DFT results

Ti2AlC(0001) on top of rhombohedral Al2O3(0001)
functional: r²SCAN+rVV10 with HSE06 band edges
remark: this method failed a lab check: a barrier's change between two metals on one substrate
barrier height Φ_Bn: 3.49 eV
barrier height Φ_Bp: 4.70 eV

AlScYLaO6 (#86)
functional: DFT (r2SCAN)
formation energy: -3.7 eV/atom

HfB2/BeTe(001) Schottky contact
functional: DFT (r2SCAN)
specific interfacial energy: 1.87 J/m2

I4/mmm La2BiO2(101) on F-43m CdS(111)A, fit 2
functional: r²SCAN+rVV10 with HSE06 band edges
remark: this method failed a lab check: a barrier's change between two metals on one substrate
barrier height Φ_Bn: 0.379 eV
barrier height Φ_Bp: 1.73 eV

WSSe/PtSeS van der Waals heterostructure
functional: r²SCAN+rVV10 with HSE06 band edges
remark: this method failed a lab check: barrier for holes
valence-band offset (PtSeS minus WSSe): -1.40 eV

film of ScSb(100) on Zn2SnO4(010) [spinel (110)]
functional: r²SCAN+rVV10
remark: this method failed a lab check: work of separation
work of separation per unit area: 2.04 J/m2

NaBr(100)/CsCl(100) heterojunction
functional: r²SCAN+rVV10 with HSE06 band edges
valence-band offset (NaBr minus CsCl): 1.20 eV
conduction-band offset (NaBr minus CsCl): -0.0462 eV

NaSi5N7 (#186)
functional: DFT (r2SCAN)
formation energy: -1.0 eV/atom

Hf5ZnB8 (R-3m)
functional: DFT (r2SCAN)
bulk modulus B: 203 GPa

LiF(100)/rhombohedral CuAlO2(11-20) heterojunction, fit 2
functional: r²SCAN+rVV10 with HSE06 band edges
valence-band offset (LiF minus CuAlO2): -4.72 eV
conduction-band offset (LiF minus CuAlO2): 3.63 eV

V(110)/Sr-terminated SrHfO3(010) (orthorhombic perovskite type)
functional: r²SCAN+rVV10 with HSE06 band edges
barrier height Φ_Bn: 1.29 eV

film of Ir(111) on ZrRu(110), fit 4
functional: r²SCAN+rVV10
work of separation per unit area: 5.04 J/m2
closest atomic contact across the interface: 2.48 Å
ΔΦ (Ir relative to ZrRu): 1.32 eV

Pnma SrSnO3(001) on F-43m GaAs(110)
functional: r²SCAN+rVV10
work of separation per unit area: 1.37 J/m2
closest atomic contact across the interface: 1.95 Å
interfacial dipole energy: -1.19 eV

ZrN (P63/mmc), (10-11) surface
functional: DFT (r2SCAN)
surface energy γ: 2.3 J/m2

film of CuBr(110) on AlAs(110)
functional: r²SCAN+rVV10
work of separation per unit area: 1.05 J/m2
closest atomic contact across the interface: 2.29 Å
interfacial dipole energy: -0.325 eV

film of BAs(110) on As2Se3(010)
functional: r²SCAN+rVV10
work of separation per unit area: 0.295 J/m2
closest atomic contact across the interface: 2.11 Å
interfacial dipole energy: 0.631 eV

C49-TiSi2 on CdTe(001)
functional: r²SCAN with HSE06 band edges
remark: this method failed a lab check: a barrier's change between two contacts on one III–V crystal; this method failed a lab check: a barrier's change between two nitrides or other such compounds on Si or Ge
barrier height Φ_Bn: 0.372 eV
barrier height Φ_Bp: 0.871 eV

film of As2O5(100) on Si(100)
functional: r²SCAN+rVV10
work of separation per unit area: 3.36 J/m2
closest atomic contact across the interface: 1.56 Å
interfacial dipole energy: 1.31 eV

InSb(110)/PbTe(110) heterojunction, fit 2
functional: r²SCAN+rVV10 with HSE06 band edges
valence-band offset (InSb minus PbTe): 0.396 eV
conduction-band offset (InSb minus PbTe): 0.228 eV

SnCuY (#194)
functional: r²SCAN+rVV10
theoretical density: 6.96 g/cm³
cohesive energy (E_coh): 4.63 eV/atom
electronic DOS g(E_F): 0.284 per eV per atom

BeKAs (#62)
functional: DFT (r2SCAN)
magnetization M: 0.0 μB per atom

Ta4CN (#164)
functional: DFT (r2SCAN)
atomic volume: 14 Å³/atom

film of YCu5(0001) on hexagonal BN(0001)
functional: r²SCAN+rVV10
closest atomic contact across the interface: 2.90 Å
interfacial dipole energy: 1.37 eV

film of Mn2Au(110) on HoRh(111)
functional: r²SCAN+rVV10
work of separation per unit area: 2.93 J/m2
closest atomic contact across the interface: 2.57 Å
ΔΦ (Mn2Au relative to HoRh): 0.673 eV